When TiFeP (P-62m) is calculated with PBEsol+DMFT, the largest screened d-shell local moment in the paramagnetic phase is 0.398 μ_B, the maximum equal-time d-shell moment is 1.739 μ_B and the quasiparticle mass enhancement 1/Z is 1.391.
When the Ta₅W₄ (110) surface (I4/mmm, tetragonal) (6.8 Å film) is calculated with HSE06 (remark: doubtful: the average over energy may be far from the value at the Fermi level itself, and can even change the other way), the D(E) averaged from about 0.2 eV below to about 0.2 eV above E_F is 0.699 states/eV per atom.
When the Cs₃Bi₂Cl₉ (0001) surface (P321, trigonal) (9.4 Å film) is calculated with LDA, the electron affinity is 3.57 eV.
We ran GGA-PBEsol on the Hf₂IrPd (001) surface (Cmcm, orthorhombic) (8.6 Å film) and found that its D(E) averaged from about 0.2 eV below to about 0.2 eV above E_F is 0.682 states/eV per atom.